Calculated properties

* AgNb(PO4)2 (#12): DFT-r2SCAN calculated least direct gap 1.95 eV
* Cs2PbICl3 (#107): r²SCAN+rVV10 calculated least direct gap 2.86 eV, calculated band gap with spin-orbit coupling 1.97 eV
* ZrSnS4 (#31): DFT-HSE06 calculated least direct gap 1.40 eV, calculated band gap with spin-orbit coupling 0.91 eV, calculated least direct gap with spin-orbit coupling 1.39 eV
* Li3Co4O8 (R-3m): DFT-HSE06 calculated least direct gap 2.78 eV
* Ni2O(SO4) (#141): r²SCAN+U calculated least direct gap 3.14 eV
* CsPb2CeCl8 (#10): DFT-HSE06 calculated least direct gap 3.98 eV
* Cs3CuCd2Cl9 (C2/m): r²SCAN+U+rVV10 calculated least direct gap 1.14 eV
* AgCu2InF8 (#82): DFT-HSE06 calculated least direct gap 2.70 eV
* NaNi2(SeO4)2(OH)·H2O (#8): DFT-HSE06 calculated least direct gap 4.69 eV
* Ni2Se3O8 (#15): DFT-HSE06 calculated least direct gap 4.61 eV
* PbCdIn2Cl6 (#99): r²SCAN+rVV10 calculated least direct gap 3.45 eV, calculated band gap with spin-orbit coupling 2.68 eV
* Na6HF5 (#12): DFT-r2SCAN calculated least direct gap 6.15 eV